Calculated properties

* low-density amorphous InGaZnO4 (4.75 g/cm³), O atom (bonded to 1 Ga and 3 Zn; 3.24 Å from the defect) at interstitial H (charge -1; as a hydroxyl; nearest metals Ga at 2.4 Å, Ga at 2.5 Å, Zn at 2.5 Å, Zn at 3.2 Å and In at 3.4 Å): DFT-r2SCAN (remark: not checked against measurements; a learned potential made the glass; metals trap two of the electrons, and in HSE06 such forms are almost never as stable as charge +1; includes a lasting rearrangement of the glass; without the cell's charged background, about 0.2 eV higher per unit of positive charge; with the core hole its sign may differ) initial-state O 1s binding-energy shift (relative to its element's mean in the defect-free film) 0.56 eV, initial-state O 1s binding-energy shift (relative to the same atom without the defect) 0.67 eV